Computed values

formula & space group & system & method & remark & surface energy [J/m2] \\
\hline
α-quartz GeO$_2$ & - & (0001) face, thickness t = 9.5 Å & optB88-vdW & - & 1.1 \\
tin germanide SnGe & P6$_3$/mmc, no. 194 & (11$\bar{2}$0) face, thickness t = 4.1 Å & DFT-LDA & doubtful: it includes the strain energy of another functional's geometry & 0.6 \\
iridium molybdenum oxide IrMoO$_5$ & Amm2, no. 38 & (110) face, thickness t = 6.8 Å & DFT (PBEsol) & - & 1.2 \\
Mn$_2$FeNi intermetallic & P4/mmm, no. 123 & (110) face, thickness t = 4.0 Å & DFT (PBEsol) & - & 2.5 \\
CuPt-ordered AlInP$_2$ & R3m, no. 160 & (11$\bar{2}$0) face, thickness t = 12.1 Å & r2SCAN+SOC & doubtful: it includes the strain energy of another functional's geometry & 0.8 \\
mercury zinc sulfide HgZnS$_2$ & P3m1, no. 156 & (11$\bar{2}$0) face, thickness t = 7.9 Å & DFT (PBE) & - & 0.2 \\
hafnium titanium nitride HfTi$_3$N$_4$ & P4/mmm, no. 123 & (110) face, thickness t = 10.9 Å & DFT (PBE) & - & 1.2 \\
PtIrGeSi & Pmn2$_1$, no. 31 & (100) face, thickness t = 5.4 Å & MACE-MPA-0 (machine-learned potential) & - & 1.5 \\
CaAl2Si2-type Cd$_2$BaAs$_2$ & P$\bar{3}$m1, no. 164 & (10$\bar{1}$1) face, thickness t = 3.5 Å & DFT (PBE) & - & 0.4 \\
thortveitite-type In2Ge2O7 & C2/m & (110) surface, 5.2 Å film & DFT (PBEsol) & - & 1.0 \\
W$_3$GeSi$_5$ & Fmm2, no. 42 & (010) face, thickness t = 20.7 Å & PW91 & doubtful: it includes the strain energy of another functional's geometry & 2.2 \\
TaWMo intermetallic & I4mm, no. 107 & (110) face, thickness t = 9.0 Å & DFT (PBEsol) & - & 3.2 \\